* MgZn3O4 [Pmn21], Zn-site Al, site 2a at 0 0.83 0.5, in the growth that favours it most: r2SCAN with HSE06 band edges formation energy with Fermi level in mid gap -0.99 eV